First-principles data

CaTe$_2$ (space group I4/mcm, #140) by HSE06 + SOC -> undoped electrical conductivity over relaxation time along the a axis at 300 K 6.3e-05 ×10¹⁸ per Ω m s, undoped electrical conductivity over relaxation time along the a axis at 600 K 0.056 ×10¹⁸ per Ω m s, undoped electrical conductivity over relaxation time along the a axis at 900 K 0.68 ×10¹⁸ per Ω m s, ratio of c-axis electrical conductivity to relaxation time at 300 K without doping 9.8e-06 ×10¹⁸ per Ω m s, ratio of c-axis electrical conductivity to relaxation time at 600 K without doping 0.0080 ×10¹⁸ per Ω m s, ratio of c-axis electrical conductivity to relaxation time at 900 K without doping 0.093 ×10¹⁸ per Ω m s
Y$_4$N$_2$Te$_2$S (space group C2/m, #12) by r²SCAN -> static relative permittivity 15.9
chalcopyrite CuInS2 (space group I-42d), at 300 K by r²SCAN -> lattice thermal conductivity 9.1 W/mK, κ$_{lat}$ without phonon-isotope scattering 9.2 W/mK, lattice thermal conductivity κ$_L$ for 100 nm grains 3.7 W/mK, phonon thermal diffusivity D$_{ph}$ 5.1 mm²/s, C$_V$/V 1.79 MJ/(m³ K), heat-capacity-weighted anharmonic phonon linewidth as a percentage of frequency 1.8 [measured: thermal conductivity 0.037 W/(cm K) (chalcopyrite)]
TaTe$_4$ (space group P4/ncc, #130) by r2SCAN+rVV10 -> vib. free energy (50 K) 20 meV atom⁻¹, vib. free energy (100 K) 14 meV atom⁻¹, vib. free energy (200 K) -12 meV atom⁻¹, vib. free energy (298 K) -50 meV atom⁻¹, vib. free energy (600 K) -211 meV atom⁻¹, vib. free energy (1000 K) -485 meV atom⁻¹
CaLaAsSe (space group R3m), at 600 K by r2SCAN+rVV10 -> 50% thermal conductivity accumulation frequency at 100 nm grain size 72 cm⁻¹, 90% thermal conductivity accumulation frequency at 100 nm grain size 131 cm⁻¹
Mg3Hg2Se5 (space group I-4m2) by r2SCAN + SOC (remark: The undoped crystal's own electrons and holes change the coefficient by 10 μV/K or more up to 10¹⁸ per cm³ at 900 K, and the second set's often at heavier doping and lower temperature too. Those values hang on the gap, and on giving electrons and holes the same relaxation time. r2SCAN usually makes a gap too narrow. HSE06 gives these bands a gap of 1.35 eV) -> undoped conductivity σ divided by scattering time τ at 600 K 0.00051 ×10¹⁸ per Ω m s, undoped conductivity σ divided by scattering time τ at 900 K 0.018 ×10¹⁸ per Ω m s
Bi$_6$ZrO$_8$(PO$_4$)$_2$ (space group C2, #5) by r²SCAN -> elastic modulus c$_{46}$ 2.1 GPa
Eu$_3$GaO$_6$ (space group Cmc2$_1$, #36), at T = 600 K by r²SCAN -> phonon frequency below which 50% of the heat is carried 51 cm⁻¹, phonon frequency below which 90% of the heat is carried 132 cm⁻¹
GeAsS (space group Pnna, #52), electrons by HSE06 + SOC -> thermoelectric power (TEP) at 300 K with doping of 1e+18 per cubic centimetre -538 μV K⁻¹, thermoelectric power (TEP) at 300 K with doping of 1e+19 per cubic centimetre -343 μV K⁻¹, thermoelectric power (TEP) at 300 K with doping of 1e+20 per cubic centimetre -171 μV K⁻¹, thermoelectric power (TEP) at 300 K with doping of 1e+21 per cubic centimetre -58 μV K⁻¹
Ga8BiAs7 (space group F-43m) by r²SCAN -> root-mean-square displacement of Ga along one axis at 298 K 0.097 Å, root-mean-square displacement of Bi along one axis at 298 K 0.096 Å, root-mean-square displacement of As along one axis at 298 K 0.088 Å
Ba$_3$Sc$_2$O$_5$F$_2$ (space group I4/mmm, #139) by r²SCAN -> barium phonon band centre 105 cm⁻¹, scandium phonon band centre 304 cm⁻¹, oxygen phonon band centre 367 cm⁻¹, fluorine phonon band centre 178 cm⁻¹
CuFe$_2$O$_2$(PO$_4$)$_2$ (space group P2$_1$/c, #14) by r2SCAN+U (remark: has imaginary modes; may be too low, without LO-TO splitting) -> high-frequency edge of the phonon DOS 1077 cm⁻¹